Simulation summary

| formula | symmetry | system | functional | remark | result |
|---|---|---|---|---|---|
| reaction acac* → CH3C(CH)O* + CH3CO* on Co/Si-terminated CoSi2(110) | - | acac: acetylacetonate | harmonic transition-state theory on r2SCAN+rVV10//rev-vdW-DF2 | the same calculation in rev-vdW-DF2 missed its lab check on barriers | log10 of the forward rate constant in s⁻¹ at 200 °C 7.2; log10 of the forward rate constant in s⁻¹ at 300 °C 8.3; log10 of the forward rate constant in s⁻¹ at 400 °C 9.1; log10 k$_b$ (s⁻¹ per site, unit coverages) at 300 °C 5.4 |
| solid Pt(C9H12F6NO2)2 (C9H12F6NO2 has SMILES COCCN=C(C)CC([O-])(C(F)(F)F)C(F)(F)F) | - | hypothetical molecular crystal isostructural with the Pd analogue, space group P$\bar{1}$, 1 f.u. per primitive cell | PBE0-D4//rev-vdW-DF2 | the same calculation in rev-vdW-DF2 missed its lab check on differences between like compounds | static sublimation energy without vibrational contributions 139.7 kJ mol⁻¹; sublimation enthalpy ΔH$_{sub}$ at 298 K 133.9 kJ mol⁻¹; D4 dispersion correction to the static sublimation energy 139.0 kJ mol⁻¹ |
| amorphous In-Ga oxide (In:Ga = 1:2) | - | O atom (bonded to 3 Ga; 3.84 Å from the defect) at interstitial H (charge -1; as a hydroxyl; nearest metals Ga at 2.5 Å, Ga at 2.6 Å, In at 2.6 Å, Ga at 2.8 Å and In at 2.8 Å) | r2SCAN | such values missed their lab check; a learned potential made the glass; metals trap two of the electrons, and in HSE06 such forms are almost never as stable as charge +1; includes a lasting rearrangement of the glass | ¹⁷O C_Q 4.80 MHz; quadrupolar asymmetry 0.29 |
| (21$\bar{3}$1) twin in hcp Ru doped with Ge at the boundary | - | optimal segregation site, A = 0.93 nm² per solute atom | r2SCAN | - | distance between the germanium solute and its closest ruthenium neighbor 2.40 Å; Bader charge on the Ge solute atom 0.19 e; site volume of the Ge solute from Voronoi tessellation 14.1 Å³ |
| V_Ge near the interface of SiO$_2$ on strain-relaxed Si$_{0.25}$Ge$_{0.75}$(001) | - | depth in Si$_{0.25}$Ge$_{0.75}$ = 4.7 Å relative to interface 2, first-shell neighbours 3×Ge, 1×Si | r2SCAN | one site in one model; a nearby site is lower; a lower state of another sort isn't counted; includes a wider rearrangement of the stack; the carrier is trapped on other atoms nearby; the same calculation in HSE06 missed its lab check | U_eff (q = +1) 0.15 eV |
| hydrogen loss from adsorbed Ni(CH$_2$CHCH$_2$) (Ni(CH$_2$CHCH$_2$)* → Ni(CH$_2$CHCH)* + H*) on the Ni/Si-terminated NiSi(010) slab with bulk axes b < a < c | - | - | optB88-vdW//rev-vdW-DF2 | the same calculation in rev-vdW-DF2 missed its lab check | activation energy (E$_a$) relative to the adsorbed reactant state 0.85 eV |
| reaction RuCl2(CO)3* → RuCl2(CO)2* + CO* on Ru/Si-terminated CsCl-type RuSi(110) precovered with 4.1 I per nm² | - | A = 0.97 nm² | r2SCAN+rVV10//rev-vdW-DF2 | the same calculation in rev-vdW-DF2 missed its lab check on clean surfaces' barriers; it binds differently on the clean surface | change in transition-state energy from the clean surface, with both energies relative to the gas 2.66 eV |
| OH/H-terminated Si(100)-(2×1) (one of each per dimer, all OH on the same side of the dimer row) | - | band of the Mo-O stretch of O bonded to Mo and Si (mixed with the Si-O stretch of O bonded to Mo and Si; one mode per cell) at the reacting site after the step O-H* + MoO2Cl2 → O-MoO2Cl* + HCl, simulation cell of 1.2 nm² | r2SCAN+rVV10 | the product may have lower forms | ω$_{harm}$ 554 cm-1; harmonic frequency ω of the deuterated analog (D for H) 554 cm-1 |
| aqueous-phase In–O bond scission by HF + H$_3$O⁺ in the In$_2$O$_3$ model cluster InF$_2$(H$_2$O)-OIn(OH)$_2$(H$_2$O) | - | via initial addition of the incoming ligand to the metal, 1 M etchant as a preformed complex, 3 added explicit waters | ωB97M-V/C-PCM//B3LYP-D4 | this method missed its lab check; the metal has fewer neighbors than in many solids, so may react far more easily than its film; the metal may hold too few waters; ωB97M-V's barriers on metals are below measured ones; forms with a further bridge, which can be much lower, were left out | effective activation Gibbs energy at 25 °C (maximum rise above the lowest preceding minimum, reactants included) 41.6 kJ mol⁻¹; log10 of the pseudo-first-order Eyring rate constant per bond in s⁻¹ at 25 °C and 1 mol/L preassociated etchant 5.5 |
| CO$_2$* → CO* + O* step on an Ir(211) surface pre-dosed with 9.1 CO per nm² | - | A = 1.09 nm² | RPBE//rev-vdW-DF2 | it binds differently on the clean surface | change in transition-state energy from the clean surface, with both energies relative to the gas 1.71 eV |
| hexagonal BN | - | complex of B on the N site and N on the B site, at the measured lattice, charge 0, C1 but nearly Cs symmetry, atom: the defect's B, with 2 N and 1 B as neighbours | r2SCAN | - | largest eigenvalue of the on-site force-constant matrix (all other atoms held fixed) 75.0 eV/Å²; on-site force constant along the intermediate principal axis (all other atoms fixed) 40.1 eV/Å²; on-site force constant along the softest direction (all other atoms fixed) 8.50 eV/Å² |
| wurtzite ZnO | P63mc | Ag on Zn's site next to a vacancy of Zn, charge 0, spin 1/2, about Cs symmetry, nucleus: Zn with 4 O at 1.94 to 2.01 Å, 2.01 Å from the atom with the most spin | HSE06 | - | C$_Q$(⁶⁷Zn) 18.2 MHz; η$_{EFG}$ 0.65; ∫(ρ↑ − ρ↓) dV over the atom's Voronoi cell 0.003 electrons; N$_s$↑ − N$_s$↓ in the atom's PAW sphere -0.004 electrons; p-projected spin magnetization within the atom's PAW sphere -0.006 electrons; d-projected spin magnetization within the atom's PAW sphere 0.014 electrons |
| bixbyite In2O3 | Ia-3 | Ga on In's site next to N on O's site, charge 0, spin 1/2, on the In site with 6 O at a mean 2.19 Å, about C1 symmetry, nucleus: In with 5 O at 2.15 to 2.23 Å and 1 N at 2.18 Å, 2.18 Å from the atom with the most spin | HSE06 | - | ∫(ρ↑ − ρ↓) dV over the atom's Voronoi cell -0.007 electrons; N$_s$↑ − N$_s$↓ in the atom's PAW sphere -0.007 electrons; p-projected spin magnetization within the atom's PAW sphere -0.006 electrons; d-projected spin magnetization within the atom's PAW sphere 0.001 electrons |
| alpha-MoO$_3$ | - | Ar interstitial defect | DD-RSH-CAM | - | shortest Ar–O separation, defect charge +2 2.39 Å; shortest Ar–O separation, defect charge 0 2.56 Å |
| reaction Rh(EtCp)(CO)2* → Rh(CO)2* + (EtCp)* on Rh(111) precovered with 7.6 CO per nm² | - | A = 1.57 nm² | r2SCAN+rVV10//rev-vdW-DF2 | the same calculation in rev-vdW-DF2 missed its lab check on clean surfaces' barriers; the energy of spin polarization is rev-vdW-DF2's; any barrier to entering the layer is left out; only an estimate, as no saddle converged; the slab's lower magnetic state isn't used | TS energy vs. gas-phase reactant -0.31 eV |
| ZrSiO$_4$ in non-crystalline form | - | reaction Si-O + NH3 → Si-NH2 + H-O of one molecule with one Si-O bond, at one 1.64 Å bond of the attacked SiO4 unit, selected for low transition-state energy, the leaving O bound to 1 Si and 2 Zr at 100° and 137° from the bond | r2SCAN on r2SCAN+rVV10 geometries | barely checked against measurements; a learned potential made the glass; other bonds change too; probably about 0.2 eV too low, to judge by coupled cluster on molecules; the search is unsure in glasses with a metal; includes the molecule's move from another atom, where it may react more easily | activation barrier ΔE‡ referenced to the molecule's most stable precursor state at the bond 1.20 eV |
| reaction Ni(iPr-amd)2* → Ni(iPr-amd)* + iPr-amd* on Al/Ni-terminated NiAl(110) precovered with 1.8 CH3CH(CH2)CH3 per nm² | - | 1.64 nm² cell, iPr-amd: N,N'-diisopropylacetamidinate | harmonic transition-state theory on optB88-vdW//rev-vdW-DF2 | the same calculation in rev-vdW-DF2 missed its lab check on clean surfaces' barriers; the barrier may be far too high, as the path may not begin at the reactant's lowest pose; the surface itself rearranges; the layer rearranges into a higher form than its reference, and a lower one may exist; may be too fast, as any rise to the separated fragments isn't counted | log10 of the forward rate constant in s⁻¹ at 200 °C -3.1; log10 of the forward rate constant in s⁻¹ at 300 °C -0.4; log10 of the forward rate constant in s⁻¹ at 400 °C 1.6 |
| Zn$_2$SiO$_4$ in non-crystalline form | - | reaction Si-O + H2 → Si-H + H-O of one molecule with one Si-O bond, at one 1.62 Å bond of the attacked SiO4 unit, selected for low transition-state energy, the leaving O bound to 1 Si and 2 Zn at 120° and 141° from the bond | PBE0-D3(BJ) on r2SCAN+rVV10 geometries | barely checked against measurements; a learned potential made the glass; other bonds change too; probably about 0.2 eV too low, to judge by coupled cluster on molecules; the search is unsure in glasses with a metal; reducing the cations instead may be far more favourable; the attacked bond doesn't fully break | reaction barrier measured from the free molecule and the empty glass 1.36 eV; activation barrier ΔE‡ referenced to the molecule's most stable precursor state at the bond 0.98 eV |
| α-cristobalite SiO2(101) with 4.9 single silanols per nm² | - | reaction O-Si(NMe2)3* + NH3 → O-Si(NH2)(NMe2)2* + HNMe2 (co-reactant's ligand exchange; following O-H* + Si(NMe2)4 → O-Si(NMe2)3* + HNMe2; the grafted Si is bonded to one O of the surface), 1.63 nm² cell | transition-state theory on RPBE//r2SCAN+rVV10 | r2SCAN+rVV10 missed its lab check on barriers; a higher saddle may lie on the way | decadic logarithm of the unimolecular rate constant (s⁻¹) for reaction of the adsorbed complex at 300 °C -6.2; decadic logarithm of the unimolecular rate constant (s⁻¹) for reaction of the adsorbed complex at 400 °C -3.8 |
| zinc-blende GaAs | - | Mo substituting for Ga, spin-polarized, total moment 2 μB at charge state +1 and 1 μB at charge state 0 | HSE06 | the spin is unsure; such values missed their lab check | structural relaxation energy of the q = +1 state from the atomic positions of the q = 0 state 0.07 eV; Huang–Rhys factor in charge state +1, starting from the geometry of charge state 0 3.3; effective harmonic phonon energy of the q = +1 potential energy curve in the +1/0 configuration coordinate diagram 20 meV; structural relaxation energy of the q = 0 state from the atomic positions of the q = +1 state 0.07 eV; Huang–Rhys factor in charge state 0, starting from the geometry of charge state +1 3.3; effective harmonic phonon energy of the q = 0 potential energy curve in the +1/0 configuration coordinate diagram 20 meV |
| (01$\bar{1}$2) face of α-AlF$_3$ after addition of one AlF$_3$ formula unit | - | reaction Al* + 3 F* + 2 CH3CN(g) → AlF3(CH3CN)2(g) at the added Al atom (originally bonded to 5 F), cell area 1.92 nm² | rev-vdW-DF2//r2SCAN+rVV10 | not checked against measurements | overall energy of reaction per atom etched 1.13 eV |
| amorphous Ga-Zn oxide (Ga:Zn = 1:1) | - | O atom (bonded to 1 Ga and 3 Zn at 1.84 to 2.26 Å), defect-free, quenched sample 8 | LAK on r2SCAN geometries | such values missed their lab check; a learned potential made the glass | ¹⁷O C_Q 2.96 MHz |
| gas-phase dissociative ionization e⁻ + GaMe3(thf) → GaMe2(thf)⁺ + CH3 + 2 e⁻ | - | thf: tetrahydrofuran | r2SCAN-D4//ωB97X-D3(BJ) | not checked against measurements | thermodynamic threshold (T = 0 K) 7.81 eV |
| the reaction MoCp(CO)2(NO)* → MoCp(CO)(NO)* + CO* on Mo(321) precovered with 10.8 O per nm² | - | 1.67 nm² cell | optB88-vdW//rev-vdW-DF2 | the same calculation in rev-vdW-DF2 missed its lab check on clean surfaces' barriers | activation energy (E$_a$) relative to the adsorbed reactant state 0.84 eV; TS energy vs. gas-phase reactant -2.16 eV; change in transition-state energy from the clean surface, with both energies relative to the gas 3.42 eV |
| gaseous PCl3 | - | name: phosphorus trichloride | binary-encounter-Bethe (BEB) theory on G0W0 levels//ωB97X-D3(BJ) | not checked against measurements | total electron impact ionisation cross-section at 100 eV 12.7 Å²; total electron impact ionisation cross-section at 200 eV 9.71 Å²; total electron impact ionisation cross-section at 500 eV 5.50 Å²; total electron impact ionisation cross-section at 1000 eV 3.28 Å² |
| H-terminated diamond(100)-(2×1) with one H per dimer atom | - | etch step (*C)2(*CH)CH + Br(g) → (*C)2(*CH)C• + HBr(g) (Br• taking H), cell area 1.01 nm² | r2SCAN+rVV10 | this method missed its lab check on barriers; no saddle was found; semilocal DFT tends to lower or remove radicals' barriers; the gas has taken charge in one state, which semilocal DFT tends to put too low | intrinsic activation energy (relative to the adsorbed reactant) 1.32 eV |
| β-Si$_3$N$_4$(0001) surface with 6.0 NH$_2$/nm² and 6.0 NH/nm² | - | reaction N-H* + Ni(iPr-amd)2 → N-Ni(iPr-amd)* + HiPr-amd (first ligand exchange; iPr-amd = N,N'-diisopropylacetamidinato), surface supercell of 1.50 nm² | HSE06-D3(BJ)//r2SCAN+rVV10 | not checked against measurements | adsorption energy before reaction (negative if bound) -0.96 eV; net reaction energy including product desorption, from separated reactants to separated products 0.69 eV; E$_{rxn}$ at the most stable site found (separated products vs. separated reactants) -0.10 eV; reaction energy from separated reactants to adsorbed products, before desorption -0.54 eV; energy cost of desorbing the gaseous product from the surface 1.23 eV |
| cubic SrTiO3 | Pm-3m | Ba on Sr's site | r2SCAN | this charge state isn't settled | shortest Ba–O separation, defect charge +2 2.64 Å; barium displacement from the lattice site in the +2 charge state 0.08 Å |
| clean Ge(001) 2×1 | - | reaction H2S(g) → SH* + H* (dissociative adsorption) at the two atoms of one dimer (bare Ge and bare Ge), surface supercell of 2.56 nm² | rev-vdW-DF2//r2SCAN+rVV10 | not checked against measurements | adsorption energy before reaction (negative if bound) -0.66 eV; product energy referenced to the separated reactants -1.37 eV |
| zinc-blende InP | F-43m | Fe on In's site, charge -1, spin 2, about D2d symmetry, nucleus: P with 1 Fe at 2.43 Å and 3 In at 2.54 to 2.55 Å, 2.43 Å from the atom with the most spin, mean of 4 alike | PBEsol on HSE06 geometries | a mean over unlike nuclei or directions; another electronic state than HSE06's | ∫(ρ↑ − ρ↓) dV over the atom's Voronoi cell 0.070 electrons |
| a single Al adatom on monolayer WSe2 under 1.5% of biaxial tension | - | - | r2SCAN+rVV10 | - | adatom–Se bond length (shortest) at the lowest-barrier diffusion transition state 2.76 Å; height above the topmost atom of the clean surface at the saddle point of the lowest-barrier hop 2.17 Å; Bader charge at the transition state of the lowest-barrier hop 0.62 e; adatom spin moment magnitude (Hirshfeld) at the lowest-barrier hopping saddle point 0.29 μB |
| LaF$_3$(0001) | - | reaction La* + 3 F* + Htfac(g) → La vacancy + LaF2(tfac)(g) + HF(g) (tfac = trifluoroacetylacetonate) at a top La atom (originally bonded to 9 F), cell area 1.33 nm² | r2SCAN+rVV10 | this method missed its lab check on which materials etch | overall energy of reaction per atom etched 5.88 eV |